According to PBEsol+SOC, PtNiCo₂La₂As₄ (space group C222) (remark: doubtful: the cell and its end members may not have kept one structure) has a formation energy referenced to the I-4m2 phases of LaCoNiAs₂ and LaCoPtAs₂ of -6.394 meV per atom.